Computed values

YScN2 (P4/mmm), +1.8% shear strain between [001] and [110] by WC => E_strained − E_unstrained 1.838 meV/atom, shear stress 2.551 GPa
ordered YSc0.5In0.5N2 (Cm, monoclinic), +2% biaxial strain in (001), no Poisson relaxation by DFT (PBEsol) => E_strained − E_unstrained 13.21 meV/atom, average in-plane stress (tensile positive) 7.634 GPa
SnSiGe2 (P-4m2), +3.6% uniaxial strain along [001], other dimensions held by DFT (PBEsol) => E_strained − E_unstrained 7.703 meV/atom, stress along the uniaxial loading direction (positive for tension) 2.728 GPa
Bi2Te3, two-dimensional crystal, under an in-plane biaxial strain of +1% by DFT (PBEsol) => E_strained − E_unstrained 1.391 meV/atom, mean in-plane 2D stress (positive = tensile) 0.687 N/m
MnFe3 (R-3m, rhombohedral), +1% biaxial strain in (11-20), no Poisson relaxation by DFT (PBEsol) (remark: doubtful) => E_strained − E_unstrained 3.673 meV/atom
ordered Ta0.25Nb0.75N (P-6m2, hexagonal), (0001) biaxial strain, ε = +1.5% by DFT (PBE) => E_strained − E_unstrained 10.76 meV/atom, average in-plane stress (tensile positive) 10.38 GPa
ordered W0.5Mo0.5SSe (P3m1, trigonal), (0001) biaxial strain, ε = -3% by GFN1-xTB (tight binding) (remark: doubtful: it relaxed to a cell whose proportions differ from the given one's by over 8%) => E_strained − E_unstrained 20.77 meV/atom, average in-plane stress (tensile positive) -6.475 GPa
BaHg2Si2Se7 (Pc, monoclinic), +3% biaxial strain in (001), no Poisson relaxation by PET-MAD-S 1.6 (machine-learned potential) => E_strained − E_unstrained 6.322 meV/atom, average in-plane stress (tensile positive) 1.011 GPa
α-ZrSi (Pnma), -2.4% biaxial strain in the (001) plane by PET-MAD-S 1.6 (machine-learned potential) => E_strained − E_unstrained 19.34 meV/atom, average in-plane stress (tensile positive) -7.676 GPa
MoNi4 (I4/m, tetragonal), (001) biaxial strain, ε = +0.5% by PET-OMat-S (machine-learned potential) => E_strained − E_unstrained 0.430 meV/atom, average in-plane stress (tensile positive) 1.172 GPa
VSn2 (Fddd, orthorhombic), +1.6% [010] uniaxial strain by PET-OMAD-S (machine-learned potential) => E_strained − E_unstrained 2.003 meV/atom, stress along the uniaxial loading direction (positive for tension) 2.045 GPa
4H-SiC (P63mc), +1.5% biaxial strain in the (0001) plane, other dimensions held by non-SCC DFTB (tight binding) => E_strained − E_unstrained 7.287 meV/atom, average in-plane stress (tensile positive) 6.870 GPa
M'-type YTaO4, (001) biaxial strain, ε = -2.25% by MACE-MPA-0 (machine-learned potential) => E_strained − E_unstrained 9.377 meV/atom, average in-plane stress (tensile positive) -5.560 GPa
Na2LiS3 (Amm2), -1% biaxial strain in the (001) plane by SevenNet-l3i5 (machine-learned potential) => E_strained − E_unstrained 0.662 meV/atom, average in-plane stress (tensile positive) -0.509 GPa
Ba2Zn3As2O2 (I4/mmm, tetragonal), +3% biaxial strain in (100), no Poisson relaxation by PET-MAD-S 1.6 (machine-learned potential) => E_strained − E_unstrained 14.76 meV/atom, average in-plane stress (tensile positive) 3.815 GPa
ordered MoS0.25Se0.25Te1.5 (P3m1, trigonal), +1.6% biaxial strain in (0001), no Poisson relaxation by rev-vdW-DF2 => E_strained − E_unstrained 5.969 meV/atom, average in-plane stress (tensile positive) 2.550 GPa